First-principles data

r2SCAN+rVV10 gives Au(110) [Fm-3m] on a CaGa2As2(11-20) [R-3m] substrate a d_min (film–substrate) of 2.49 Å and a dipole potential step across the interface of 1.38 eV.